compound & method & remark & activation energy from the adsorbed reactant [eV] \\
\hline
H-transfer step from adsorbed CHC(O)CHC(O)O to the Rh(100) surface, CHC(O)CHC(O)O* → CC(O)CHC(O)O* + H* & rev-vdW-DF2 & this method missed its lab check & 0.66 \\